According to r2SCAN+D3(BJ), a neutral vacancy on the platinum sublattice (V$_{\mathrm{Pt}}$) in trigonal Hf$_2$PtS$_6$ (space group P$\bar{3}$m1) (supercell size: 36 atoms, reference: pure elements) has a ΔE$_f$ of 4.17 eV.

At the SG4 level, neutral antisite gold on the gallium sublattice (Au$_{\mathrm{Ga}}$) (next to 4 Au and 6 Cu) in triclinic Au$_3$Cu$_7$Ga$_4$ (space group P$\bar{1}$) (supercell size: 28 atoms, reference: pure elements) (remark: doubtful: it includes the strain energy of another functional's geometry) shows a ΔE$_f$ of 0.29 eV.

At the LDA level, neutral interstitial oxygen (O$_{\mathrm{i}}$) in orthorhombic magnesium molybdate (MgMoO$_4$) (space group Cmcm) (supercell size: 36 atoms, reference: pure elements) (remark: doubtful: it includes the strain energy of another functional's geometry) shows a ΔE$_f$ of 0.65 eV.

At the LDA level, a neutral vacancy on the zinc sublattice (V$_{\mathrm{Zn}}$) (next to 4 S) in rhombohedral Cd$_2$ZnS$_2$Se (space group R3) (supercell size: 48 atoms, reference: pure elements) shows a ΔE$_f$ of 3.78 eV.